First-principles data

compound & symmetry & system & method & remark & result \\
\hline
reaction of adsorbed HCl with adsorbed O to give adsorbed OH and adsorbed Cl on Si-terminated PtSi(011) (lattice constants b < a < c) & - & - & r²SCAN+rVV10//rev-vdW-DF2 & the same calculation in rev-vdW-DF2 missed its lab check; the surface itself rearranges; no saddle, as the path falls straight to the products; the top lies below the separated reactants or products & energy of the proposed path's top above the separately adsorbed reactants -0.31 eV \\
an extra Cu atom in amorphous Ta3N5 & - & charge +1, mean over cells & r2SCAN & not checked against measurements; a learned potential made the glass; a lower path may be missing & barrier to migrate 10 Å from its lowest site 1.81 eV \\
F on O's site in amorphous InGaZnO4 of low density (5.24 g/cm³) & - & charge +1, as a fluoride ion, with F bonded to Zn at 2.03 Å, In at 2.15 Å & r2SCAN & a learned potential made the glass & highest harmonic wavenumber of the defect's atoms, with the host held 382 cm-1; Bader charge of that F -0.79 e \\
amorphous InZnO_x (In/Zn = 1/2) & - & Zn atom (bonded to 4 O; 3.03 Å from the defect) at interstitial H (charge +1; as a hydroxyl; nearest metals Zn at 2.3 Å, Zn at 2.4 Å, In at 2.4 Å, Zn at 2.4 Å and In at 2.8 Å) & r2SCAN & not checked against measurements; a learned potential made the glass; without the cell's charged background, about 0.2 eV higher per unit of positive charge; with the core hole its sign may differ & initial-state Zn 1s binding-energy shift (relative to its element's mean in the defect-free film) 0.31 eV; initial-state Zn 1s binding-energy shift (relative to the same atom without the defect) 0.01 eV \\
gaseous SiH(OMe)2 & - & name: hydridodimethoxosilicon & CCSD(T)//ωB97X-D3(BJ) & not checked against measurements & vertical ionization energy 7.66 eV; adiabatic ionization energy 6.31 eV; vertical electron affinity 0.44 eV; adiabatic electron affinity 1.30 eV; anion vertical detachment energy 2.02 eV \\
α-quartz SiO2 & P3221 & interstitial Ir, net spin 1 μB at charge 0 and 0 μB at charge -1 & r2SCAN & such values missed their lab check & relaxation energy (charge 0, from the geometry of charge -1) 1.16 eV; Huang Rhys factor (charge 0, from the geometry of charge -1) 52; effective phonon energy (charge 0, along the 0/-1 configuration coordinate) 17 meV; relaxation energy (charge -1, from the geometry of charge 0) 1.40 eV; Huang Rhys factor (charge -1, from the geometry of charge 0) 48; effective phonon energy (charge -1, along the 0/-1 configuration coordinate) 23 meV \\
Cl-covered Si(001)-2×1 & - & reaction Ge2H6(g) + Cl* → GeH3* + GeH3Cl(g) (exchange with a surface group; the two bonds swap partners) at a surface Ge atom next to Si, 2.36 nm² cell & transition-state theory on ωB97M-V//r²SCAN+rVV10 & not checked against measurements; a lower path may exist & log10 of the rate of crossing the barrier in s⁻¹ (from the gas at 1 Torr, per free site, 400 °C) -13.0; log10 of the rate of crossing the barrier in s⁻¹ (from the gas at 1 Torr, per free site, 600 °C) -9.7; log10 of the rate of crossing the barrier in s⁻¹ (from the gas at 1 Torr, per free site, 800 °C) -7.5; log10 of the rate of crossing the barrier in s⁻¹ (from the gas at 1 Torr, per free site, 1000 °C) -6.0; log10 of the rate constant of crossing the barrier in s⁻¹ (from the adsorbed state, 400 °C) -4.3; log10 of the rate constant of crossing the barrier in s⁻¹ (from the adsorbed state, 600 °C) -0.7 \\
gaseous Ge(allyl)2 & - & - & PBE0-D3(BJ) & - & shortest Ge-C distance (centre to ligand) 2.054 Å; longest Ge-C distance (centre to ligand) 3.971 Å; intrinsic atomic orbital charge on the central Ge 0.42 e; Bader charge on the central Ge 0.79 e \\
SiCl-precovered (5.4 nm⁻²), Si-terminated CoSi$_2$(111) with adsorbed H$_2$O & - & supercell area of 1.12 nm² & optB88-vdW//rev-vdW-DF2 & the same calculation in rev-vdW-DF2 missed its lab check on clean surfaces & adsorption energy (negative if bound) -0.48 eV; change in adsorption energy from the clean surface (positive if weaker) -0.16 eV \\
clean (110) surface of tungsten & - & reaction [CH3S]* + MoCl5 → Cl* + [CH3S]MoCl4* at a full inhibitor layer of methanethiol (bound by MeSH → CH3S* + ½ H2; 8.1 per nm²), surface cell area 1.48 nm² & r²SCAN+rVV10 & not checked against measurements; a lower path may exist; from a constrained structure, not a true saddle & transition-state energy (relative to the separated reactants) -0.09 eV \\
pristine ruthenium (0001) substrate & - & C atom (bonded to 3 H and Si; one of 3 alike) of intact adsorbed SiMe3(NEt2), adsorbed at a surface density of 0.99 × 10¹⁴ per cm² & r²SCAN ΔSCF on r²SCAN+rVV10 geometries & its lab check passed, but had no case like this; the hole is probably overscreened in this small cell; a charge-transfer final state, so the main line may lie higher & core-level C 1s binding energy (from the Fermi level, calibrated to one measured line) 285.11 eV \\
bulk crystalline ZnCl$_2$ & Pna21 & etch reaction ZnCl2(s) + CH3OH(g) → ZnCl(OCH3)(g) + HCl(g) & rev-vdW-DF2//r²SCAN+rVV10 & only r2SCAN+rVV10 has a lab check's verdict & overall reaction energy per atom removed 2.26 eV \\
cubic cadmium(II) telluride (CdTe) & F$\bar{4}$3m, cubic & γ-line for a rigid shift of 1/6[11$\bar{2}$] on the (111) plane, glide set, ε$_{zz}$ = −3% with z normal to the slip plane, energies as enthalpies at the resulting constant σ$_{zz}$ & r2SCAN & - & slip vector length 2.677 Å \\
surface reaction SiCl2CH2CHCH2_ads → SiClCH2CHCH2_ads + Cl_ads on CoSi(100), Co/Si termination & - & - & harmonic transition-state theory on r²SCAN+rVV10//rev-vdW-DF2 & the same calculation in rev-vdW-DF2 missed its lab check on barriers; the slab's lower magnetic state isn't used & log10 of the forward rate constant in s⁻¹ (200 °C) 9.9; log10 of the forward rate constant in s⁻¹ (300 °C) 10.3; log10 of the forward rate constant in s⁻¹ (400 °C) 10.6; log10 of the backward rate constant in s⁻¹ (300 °C, per site at unit coverages) 9.5 \\
5-layer WSe$_2$ slab with the stacking sequence AbA-BcB-AbA-BaB-AbA & - & sites labeled bottom to top, uppercase for anions and lowercase for cations & rev-vdW-DF2 & not checked against measurements & spacing between the facing atomic planes of layers 1 and 2 (from the bottom) 3.185 Å; spacing between the facing atomic planes of layers 2 and 3 (from the bottom) 3.186 Å; spacing between the facing atomic planes of layers 3 and 4 (from the bottom) 3.179 Å; spacing between the facing atomic planes of layers 4 and 5 (from the bottom) 3.177 Å \\
gas-phase ligand-exchange reaction TaF$_5$ + SiH$_3$N(CH$_3$)$_2$ → Ta(N(CH$_3$)$_2$)F$_4$ + SiH$_3$F & - & - & ωB97M-V//ωB97X-D3(BJ) & not checked against measurements; the saddle lies below the separated products & activation enthalpy at 298 K (from separated reactants, singlet path) -31.3 kJ/mol \\
wurtzite AlN with Ca on 16.7% of the cation sites and Si on 16.7% of the cation sites & - & stress-free, one quasi-random Al32Ca8Si8N48 cell & r2SCAN & - & longitudinal sound speed along c at open circuit 9.60 km/s \\
L12 trinickel silicide & - & r²SCAN geometry & r2SCAN & - & ballistic conductance per area (across the (001) plane) 0.283 ×10¹⁵ S/m²; ballistic conductance per area (across the (110) plane) 0.317 ×10¹⁵ S/m²; ballistic conductance per area (across the (111) plane) 0.320 ×10¹⁵ S/m² \\
solid Ti(C4H9O)(C6H6NO)2(OiPr) (C4H9O has SMILES CC(C)C[O-], C6H6NO has SMILES [O-]Cc1ccccn1) & - & molecular crystal, space group P21/c, Z = 4 in the primitive cell & r²SCAN+rVV10//rev-vdW-DF2 & the same calculation in rev-vdW-DF2 missed its lab check on differences between like compounds & static sublimation energy (no vibrations) 180.0 kJ/mol; sublimation enthalpy at 298 K (estimated as the static energy minus 2RT) 175.1 kJ/mol \\
in-plane Te divacancy in free-standing monolayer GaTe & - & - & r²SCAN+rVV10 & the same atoms are lower as another defect; such values missed their lab check & transition level above valence band (+2/+1) -0.28 eV; transition level below conduction band (+2/+1) 2.13 eV; transition level relative to the vacuum level (+2/+1) -5.82 eV \\
hydrolysis of the Si–N bond in the silicon nitride cluster model Si(OH)$_3$-NHSiH$_3$ by water in aqueous solution & - & alternative associative route rather than the lowest found, in neat water with 3 additional explicit waters & r²SCAN-D4/SMD//B3LYP-D4 & this method missed its lab check; ωB97M-V's Si-N barriers are far below those from measured etch rates & Gibbs energy barrier at 25 °C (largest rise from the reactants or any minimum reached first) 78.7 kJ/mol \\
reaction Ti(CH3CH(CH3)O)* + H* → Ti* + CH3CH(CH3)OH* on Si-terminated C54-TiSi2(111) & - & - & rev-vdW-DF2 & the saddle is only one stage's, and another may be higher; DFT didn't follow the whole path & Ti-O distance in the transition state (breaking bond) 3.35 Å; O-H distance in the transition state (forming bond) 0.98 Å; magnitude of the transition state's imaginary frequency (rigid slab) 18 cm-1; net Bader charge on the adsorbate in the transition state 0.95 e; zero-point correction to the forward barrier 0.10 eV \\
reaction Al(CH3CH(CH2)CH3)3* → Al(CH3CH(CH2)CH3)2* + CH3CH(CH2)CH3* on Al-terminated θ-CuAl2(001) precovered with 1.6 dmap per nm² & - & 1.83 nm² cell, dmap: 1-dimethylamino-2-propoxide & r²SCAN+rVV10//rev-vdW-DF2 & the same calculation in rev-vdW-DF2 missed its lab check on clean surfaces' barriers; the surface itself rearranges; the layer rearranges into a higher form than its reference, and a lower one may exist & energy of the transition state relative to the gas-phase reactant -0.61 eV \\
second intermediate in the aqueous cleavage of the Al-O bond of AlF2(H2O)-OAl(OH)2(H2O) (a cluster model of Al2O3) by H2O2 (keeping its O-O bond) & - & 3 further explicit waters, etchant at 1 mol/L, a path on which the metal first binds the new group; at this point: with the bond whole and a new group other than water on the metal & ωB97M-V/SMD//B3LYP-D4 & - & Al-O Wiberg bond order (bond to the leaving group) 0.41; intrinsic atomic orbital charge on the central Al 1.56 e; intrinsic atomic orbital charge on the leaving O -0.89 e \\